When V_O with added N near the a-HfO2/a-InGa3Zn2O8 interface (z = 1.0 Å into amorphous HfO2, with z = 0 at interface 1) is calculated with r2SCAN meta-GGA (remark: one site in one model; a metastable level in HSE06; the defect moves or rebonds away from this site; includes a wider rearrangement of the stack; the same calculation in HSE06 missed its lab check), the E(+2/+1) − E_V, with E_V of amorphous InGa3Zn2O8 is 1.48 eV.

We ran ωB97M-V//ωB97X-D3(BJ) on the gas-phase dissociative ionization e⁻ + Y(iPr)Cl2 → YCl2⁺ + iPr + 2 e⁻ (remark: not checked against measurements) and found that its thermochemical threshold at 0 K is 9.22 eV.

When the reaction PtI* → Pt* + I* on Pt(111) is calculated with harmonic transition-state theory on r²SCAN+rVV10//rev-vdW-DF2 (remark: the same calculation in rev-vdW-DF2 missed its lab check on barriers), the log10 of the forward rate constant in s⁻¹ at 200 °C is 8.5, the log10 of the forward rate constant in s⁻¹ at 300 °C is 9.1, the log10 of the forward rate constant in s⁻¹ at 400 °C is 9.6 and the log10 k_b (s⁻¹ per site, unit coverages) at 300 °C is 9.3.

We ran HSE06-D3(BJ)//r²SCAN+rVV10 on the etch step Cl(g) → Cl (on its neighbour Si), with none of the surface's bonds parted (the first reaction of Cl• near the Si-Si back bond of (*GeCl)(*Si)2SiCl) on Si0.5Ge0.5(100)-(2×1), with one Cl on each dimer atom (near the site: one Si atom starts bonded to Si at 2.35, Ge at 2.38, Ge at 2.40, Ge at 2.40 Å, 1.22 nm² cell) (remark: this method missed its lab check on barriers; another bond may react more easily; its electronic state is in doubt; one random arrangement of the alloy; semilocal DFT tends to lower or remove radicals' barriers; the etchant has already bound at the start; the saddle may be that of another motion; without the halogen atom's spin-orbit coupling) and found that its E_TS relative to the separated reactants is -1.31 eV.

When an O atom (neighbours Ga at 1.84 Å (which has 4 O), Zn at 2.02 Å (4 O), In at 2.03 Å (4 O); 3.01 Å from the defect) at an O vacancy (charge 0; the missing O was bonded to 1 In and 2 Zn; nearest metals Zn at 1.7 Å, Zn at 1.7 Å, In at 2.5 Å, Ga at 3.6 Å and Zn at 3.6 Å) in amorphous InGaZnO4 (cooled at 270 K/ps) (1 eV broadening, energy scale calibrated to ZnO's measured peak) is calculated with r²SCAN with a full core hole (remark: not checked against measurements; a learned potential made the glass), the oxygen K-edge photoabsorption cross section at peak 1 of 5 is 0.41 Mb, the O K-edge XANES peak height (absolute cross section, 2nd of 5 peaks) is 1.16 Mb, the oxygen K-edge X-ray absorption cross section at peak 3 of 5 is 0.65 Mb, the O K-edge XAS peak cross-section (peak 4 of 5) is 0.57 Mb and the O K-edge XAS peak cross-section (peak 5 of 5) is 0.48 Mb.

We ran rev-vdW-DF2 on the band of the N-H stretch of hydrogen-bonded NH bonded to two Si (the higher in wavenumber of 2 such; one mode per cell) at the reacting site before the step N-H* + N-Hf(NH2)3* → (N)2Hf(NH2)2* + NH3 (earlier: HfCl4 binds at N-H and loses Cl as HCl, then NH3 replaces the grafted group's Cl with NH2, releasing HCl (three times)) on β-phase Si3N4 (0001) surface with areal densities of 6.0 NH2/nm² and 6.0 NH/nm² (cell area 1.5 nm²) (remark: such values missed their lab check in r2SCAN+rVV10) and found that its harmonic frequency is 3200 cm^-1.

When an In atom (with a share of the trapped electrons; neighbours O at 2.21, 2.25, 2.31, 2.35 and 2.40 Å; nearest metal In at 2.84 Å; 5.91 Å from the defect) at interstitial H (charge -1; as a hydroxyl; nearest metals In at 2.5 Å, In at 2.6 Å, In at 2.7 Å, Ga at 2.8 Å and Ga at 3.1 Å) in amorphous In-Ga-O with In:Ga = 2:1 is calculated with LAK ΔSCF on r²SCAN geometries (remark: not checked against measurements; a learned potential made the glass; metals trap two of the electrons, and in HSE06 such forms are almost never as stable as charge +1; includes a lasting rearrangement of the glass; without the cell's charged background, about 0.2 eV higher per unit of positive charge), the In 3d chemical shift in binding energy, referenced to the average of all In sites in the defect-free film is -0.29 eV.

When diffusion of the interstitial H along the Σ9 (221)[1-10] symmetric tilt grain boundary in fluorite CoSi2 is calculated with RPBE (remark: not checked against measurements), the energy barrier to migration along [1-10] is 0.59 eV, the energy barrier to migration along [11-4] is 0.79 eV, the migration barrier along the easiest direction, referenced to bulk is 0.37 eV and the migration barrier in the easiest direction minus the bulk's, plus the segregation energy is -0.26 eV.

We ran optB88-vdW//rev-vdW-DF2 on the reaction SiHI* → SiI* + H* on Si-terminated HfSi(210) (axes b < c < a) (remark: the same calculation in rev-vdW-DF2 missed its lab check) and found that its transition-state energy relative to the adsorbed reactant is 0.50 eV.

We ran transition-state theory with Eckart tunneling on PW6B95-D3(BJ)//ωB97X-D3(BJ) on the ligand-exchange pathway from TaBr5 + SiH2I2 to TaBr4I + SiH2BrI in the gas phase (remark: not checked against measurements) and found that its decadic logarithm of the reaction rate constant in cm³ per molecule per second at 100 °C in the high-pressure limit is -22.9, its decadic logarithm of the reaction rate constant in cm³ per molecule per second at 200 °C in the high-pressure limit is -21.5, its decadic logarithm of the reaction rate constant in cm³ per molecule per second at 300 °C in the high-pressure limit is -20.5 and its decadic logarithm of the reaction rate constant in cm³ per molecule per second at 400 °C in the high-pressure limit is -19.8.

We ran RPBE//rev-vdW-DF2 on the reaction Al(N(CH3)2)F* → Al(N(CH3)2)* + F* on Al-terminated NiAl(100) and found that its transition-state energy relative to the adsorbed reactant is 0.72 eV.

When the ligand transfer O* + SF4 → O-SF3* + F*, which hands F to a top La atom (originally bonded to 6 O) on clean hexagonal La2O3(0001) surface (1.20 nm² surface cell) is calculated with rev-vdW-DF2//r²SCAN+rVV10 (remark: not checked against measurements), the adsorption energy before reaction (negative if bound) is -1.29 eV, the reaction energy from the separated reactants to the product is -1.61 eV and the energy change of reaction from isolated reactants to product, best site found is -2.61 eV.